Compound & Method & Remark & eWF [eV] \\
\hline
Pt3Tc on a-Al2O3 & DFT (r2SCAN) & a learned potential made the glass; this method failed a lab check: effective work function on HfO₂ & 5.10 \\